Calculated properties

Q: What does r2SCAN+rVV10 give for GaSr6N (space group C2/m, No. 12)?
A: The ΔE_f is -0.32 eV per atom.

Q: What does r2SCAN with HSE06 band edges give for a Ca vacancy in Al2CaSiO6 (space group Cc, No. 9)?
A: The zero-phonon line energy E_ZPL for capture of an electron by the defect with charge -1 is 3.98 eV, the E_rel (e⁻ capture at q = -1) is 1.42 eV, the mean phonon energy ħω for electron capture at q = -1 is 73 meV, the lower limit of the Huang-Rhys parameter for electron capture at q = -1 is 19.3, the classical barrier for electron capture by multiphonon emission at a center of charge -1 is 1.16 eV and the luminescence peak if a centre of charge -1 captures an electron radiatively is 2.56 eV.

Q: What does r2SCAN with HSE06 band edges give for interstitial N in Al7InN8 (space group Cm, No. 8)?
A: The zero-phonon line (ZPL) for hole capture at q = -1 is 2.60 eV, the lattice reorganization energy λ (h⁺ capture, initial q = -1) is 1.17 eV, the photoluminescence peak energy for radiative recombination of a valence-band hole with the defect in charge state -1 is 1.43 eV and the emission FWHM at room temperature for hole capture in charge state -1 is 0.72 eV.

Q: What does r2SCAN with HSE06 band edges give for a Nd-on-Zn substitution in BeZn3Se4 (space group P-43m, No. 215) (at the allowed chemical potentials that minimize its formation energy) (remark: further charges may be stable)?
A: The energy of formation for net charge +1 with the electron chemical potential at the VBM is 0.48 eV, the energy of formation for net charge -1 with the electron chemical potential at the VBM is 5.95 eV, the energy of formation for net charge -2 with the electron chemical potential at the VBM is 9.49 eV and the energy of formation for net charge -3 with the electron chemical potential at the VBM is 12.45 eV.

Q: What does r2SCAN+rVV10 with HSE06 band edges give for a F-on-S substitution in AuAsS (space group Pca21, No. 29) (at the allowed chemical potentials that minimize its formation energy)?
A: The formation energy with the Fermi level at midgap is 1.87 eV.

Q: What does r2SCAN+rVV10 with HSE06 band edges give for a Hg vacancy in Cd2HgMgS4 (space group I-42m, No. 121) (at the allowed chemical potentials that minimize its formation energy) (remark: further charges may be stable)?
A: The formation energy with the Fermi level at midgap is 2.29 eV.

Q: What does r2SCAN+rVV10 give for TiGeTe4 (space group Cmc21, No. 36)?
A: The exfoliation energy is 23.0 meV/Å^2, the energy of exfoliation is 81 meV per atom, the monolayer IP is 4.79 eV and the monolayer electron affinity χ is 4.15 eV.

Task: estimate the r2SCAN+rVV10 result for the (001) Bi2Y6SbTe3 surface (space group C2/m, No. 12) (terminated by a half-occupied layer of Te, with Y and Bi beneath).
Answer: half the trace of the surface stress tensor (tensile positive) 0.8 N/m